Computed values

Mg5 Zn1 [P4/mmm], neutral interstitial H atom (H_i), simulation box of 54 atoms by SCAN+rVV10 -> electronic density of states near the Fermi level (within about 0.4 eV) 0.380 states/eV per atom
ScZrPd6 [P4/mmm], Ti substituting for Zr, 1 in 4 by DFT-LDA (remark: doubtful) -> electronic density of states near the Fermi level (within about 0.4 eV) 0.409 states/eV per atom
In2 Nb1 S6 Ta2 [C2], neutral Ta antisite on the In site (Ta_In), simulation box of 33 atoms by hybrid DFT (HSE06) -> electronic density of states near the Fermi level (within about 0.4 eV) 0.239 states/eV per atom
Ir3 La2 Mn1 Si4 [C222], Al-for-Si substitution (Al_Si) (site 3 of 3), 1/12 substitution by DFT (PBEsol) -> electronic density of states near the Fermi level (within about 0.4 eV) 0.689 states/eV per atom, spin polarization near the Fermi level -13.27 %, net spin magnetisation per cell 6.892 μ_B, max. atomic spin moment ms 2.406 μ_B
Al3 Co1 Ni1 Ru1 [P3m1], Si-for-Al substitution (Si_Al) (next to 6 Al, 3 Co, 2 Ni and 3 Ru), 1/18 substitution by DFT (r2SCAN) -> electronic density of states near the Fermi level (within about 0.4 eV) 0.451 states/eV per atom
As2 Sb1 Sn1 [R3m], Pb-for-Sn substitution (Pb_Sn), 1/7 substitution by r2SCAN+rVV10 -> electronic density of states near the Fermi level (within about 0.4 eV) 0.394 states/eV per atom
ScPtGa [Pnma], Zr substituting for Sc, 1 in 8 by WC -> electronic density of states near the Fermi level (within about 0.4 eV) 0.560 states/eV per atom
Zr2SbP [P63/mmc], Hf substituting for Zr, 1 in 16 by hybrid DFT (HSE06) -> electronic density of states near the Fermi level (within about 0.4 eV) 0.228 states/eV per atom
alpha-Ta2C, Al-for-Ta substitution (Al_Ta), 1/18 substitution by DFT (r2SCAN) -> electronic density of states near the Fermi level (within about 0.4 eV) 0.261 states/eV per atom
Bi4 Rh1 [C2/m] by optPBE-vdW -> electronic density of states near the Fermi level (within about 0.4 eV) 0.554 states/eV per atom
C1 Ge3 Sn2 [Cm], Si-for-Ge substitution (Si_Ge) (next to 1 Ge and 3 Sn), 1/18 substitution by hybrid DFT (HSE06) -> electronic density of states near the Fermi level (within about 0.4 eV) 0.031 states/eV per atom
In4 La2 Mg1 Zn3 [C222] by DFT (r2SCAN) -> electronic density of states near the Fermi level (within about 0.4 eV) 0.331 states/eV per atom
C4 Hf1 Mo1 Ta2 [I-4m2], neutral Mo vacancy defect (Vac_Mo), simulation box of 32 atoms by HSE12s -> electronic density of states near the Fermi level (within about 0.4 eV) 0.241 states/eV per atom
CaIr2RhAl4 [R-3m], Ru substituting for Ir, 12.5% Ru by HSE12 -> electronic density of states near the Fermi level (within about 0.4 eV) 0.131 states/eV per atom
Ag1 Au3 Hf1 [Amm2] by DFT (PBEsol) (remark: doubtful: it relaxed to a cell whose proportions differ from the given one's by over 8%) -> electronic density of states near the Fermi level (within about 0.4 eV) 0.434 states/eV per atom, excess enthalpy over a mechanical mixture of I4/mmm HfAu4 and I4/mmm HfAg4 -23.65 meV per atom
SrAl12 [C2/m] by r2SCAN+SOC -> electronic density of states near the Fermi level (within about 0.4 eV) 0.393 states/eV per atom